Within r2SCAN, rhombohedral Ti5Ga2N3 in R-3m, No. 166 is found to have a plasma frequency of 2.86 eV, a rms Fermi velocity of 2.62 ×10⁵ m/s, a resistivity times mean free path of 17.2 ×10⁻¹⁶ Ω m², a lowest plasma frequency of 2.56 eV, a highest plasma frequency of 2.99 eV and a resistivity times mean free path along best axis of 15.2 ×10⁻¹⁶ Ω m². Within r2SCAN, monoclinic Nb2Ti2Zr in P2/c, No. 13 is found to have a plasma frequency of 2.57 eV, a rms Fermi velocity of 1.93 ×10⁵ m/s, a resistivity times mean free path of 15.6 ×10⁻¹⁶ Ω m², a lowest plasma frequency of 2.16 eV, a highest plasma frequency of 2.82 eV and a resistivity times mean free path along best axis of 13.3 ×10⁻¹⁶ Ω m². orthorhombic Al5PtRhCa in Imm2, No. 44 was studied in r2SCAN, where its plasma frequency equals 4.69 eV, its rms Fermi velocity equals 6.09 ×10⁵ m/s, its resistivity times mean free path equals 14.5 ×10⁻¹⁶ Ω m², its lowest plasma frequency equals 3.90 eV, its highest plasma frequency equals 5.63 eV and its resistivity times mean free path along best axis equals 10.4 ×10⁻¹⁶ Ω m². Within r2SCAN, Ti3NbSn2C2 in P3m1 is found to have a plasma frequency of 4.25 eV, a rms Fermi velocity of 4.60 ×10⁵ m/s, a resistivity times mean free path of 14.6 ×10⁻¹⁶ Ω m², a lowest plasma frequency of 2.70 eV, a highest plasma frequency of 4.85 eV and a resistivity times mean free path along best axis of 11.3 ×10⁻¹⁶ Ω m². Within r2SCAN, monoclinic Al9Rh3Hf2 in C2/c, No. 15 is found to have a plasma frequency of 1.34 eV, a rms Fermi velocity of 3.23 ×10⁵ m/s, a resistivity times mean free path of 96.6 ×10⁻¹⁶ Ω m², a lowest plasma frequency of 1.13 eV, a highest plasma frequency of 1.46 eV and a resistivity times mean free path along best axis of 82.6 ×10⁻¹⁶ Ω m². Within r2SCAN, orthorhombic Pd3MnGe2 in Pnma, No. 62 is found to have a plasma frequency of 3.26 eV, a rms Fermi velocity of 4.56 ×10⁵ m/s, a resistivity times mean free path of 25.1 ×10⁻¹⁶ Ω m², a lowest plasma frequency of 2.85 eV, a highest plasma frequency of 3.93 eV and a resistivity times mean free path along best axis of 15.8 ×10⁻¹⁶ Ω m². Ba4Ag2N in P21/m was studied in r2SCAN, where its plasma frequency equals 1.77 eV, its rms Fermi velocity equals 2.93 ×10⁵ m/s, its resistivity times mean free path equals 48.3 ×10⁻¹⁶ Ω m², its lowest plasma frequency equals 1.24 eV, its highest plasma frequency equals 2.23 eV and its resistivity times mean free path along best axis equals 28.6 ×10⁻¹⁶ Ω m². Within r2SCAN, monoclinic Au3Ca3Si in C2/m, No. 12 is found to have a plasma frequency of 3.33 eV, a rms Fermi velocity of 4.86 ×10⁵ m/s, a resistivity times mean free path of 23.1 ×10⁻¹⁶ Ω m², a lowest plasma frequency of 1.85 eV, a highest plasma frequency of 3.97 eV and a resistivity times mean free path along best axis of 15.5 ×10⁻¹⁶ Ω m². Ta3NbGe2C2 in P3m1 was studied in r2SCAN, where its plasma frequency equals 4.58 eV, its rms Fermi velocity equals 6.22 ×10⁵ m/s, its resistivity times mean free path equals 15.5 ×10⁻¹⁶ Ω m², its lowest plasma frequency equals 4.52 eV, its highest plasma frequency equals 4.69 eV and its resistivity times mean free path along best axis equals 14.7 ×10⁻¹⁶ Ω m². orthorhombic ZnIr2Sc3 in Cmmm, No. 65 was studied in r2SCAN, where its plasma frequency equals 4.48 eV, its rms Fermi velocity equals 5.01 ×10⁵ m/s, its resistivity times mean free path equals 13.2 ×10⁻¹⁶ Ω m², its lowest plasma frequency equals 4.00 eV, its highest plasma frequency equals 4.89 eV and its resistivity times mean free path along best axis equals 10.8 ×10⁻¹⁶ Ω m². Within r2SCAN, Ca2AgGa3Al4 in P-4m2 is found to have a plasma frequency of 4.16 eV, a rms Fermi velocity of 7.72 ×10⁵ m/s, a resistivity times mean free path of 23.4 ×10⁻¹⁶ Ω m², a lowest plasma frequency of 1.75 eV, a highest plasma frequency of 4.95 eV and a resistivity times mean free path along best axis of 17.0 ×10⁻¹⁶ Ω m². NbRh3 in Pm-3m was studied in r2SCAN, where its plasma frequency equals 5.84 eV, its rms Fermi velocity equals 6.15 ×10⁵ m/s and its resistivity times mean free path equals 9.43 ×10⁻¹⁶ Ω m². Zr7Zn in Fm-3m was studied in r2SCAN, where its plasma frequency equals 3.86 eV, its rms Fermi velocity equals 2.83 ×10⁵ m/s and its resistivity times mean free path equals 10.4 ×10⁻¹⁶ Ω m². Within r2SCAN, cubic Ga4W in Im-3m, No. 229 is found to have a plasma frequency of 1.17 eV, a rms Fermi velocity of 4.76 ×10⁵ m/s and a resistivity times mean free path of 182 ×10⁻¹⁶ Ω m². orthorhombic CrMnAc2O6 in Cmmm, No. 65 was studied in r²SCAN+U, where its plasma frequency equals 0.65 eV, its rms Fermi velocity equals 2.12 ×10⁵ m/s, its resistivity times mean free path equals 267 ×10⁻¹⁶ Ω m², its lowest plasma frequency equals 0.51 eV, its highest plasma frequency equals 0.81 eV and its resistivity times mean free path along best axis equals 168 ×10⁻¹⁶ Ω m². Within r2SCAN, Na2MgRhO4 in P2/m is found to have a plasma frequency of 1.01 eV, a rms Fermi velocity of 0.96 ×10⁵ m/s, a resistivity times mean free path of 53.1 ×10⁻¹⁶ Ω m², a lowest plasma frequency of 0.41 eV, a highest plasma frequency of 1.31 eV and a resistivity times mean free path along best axis of 37.4 ×10⁻¹⁶ Ω m².